r2SCAN+rVV10 predicts that Fe substituting for V in V3Te in Pm-3n (1 in 24) has a substitution energy E_sub of 1.28 eV.

r2SCAN gives Zn substituting for Ga in RuPdGaAl in F-43m (1 in 8) a substitution energy E_sub of -0.08 eV.

HSE06 predicts that Te_Se⁰ (site 2 of 5) in a sheet of In₅GaTeSe₅ (36-atom supercell) has a theoretical widest band gap in the vicinity of the Fermi level of 2.277 eV and a theoretical energy separation between the highest filled and lowest empty states of 2.277 eV.

r2SCAN gives a (001) slab of cubic ReAl₁₂ in Im3̄ (slab thickness = 3.7 Å) an average nearest-neighbor distance ⟨d_NN⟩ of 2.642 Å, a separation of the film's two opposite outermost atomic planes of 2.751 Å and a minimum interatomic distance of 2.613 Å.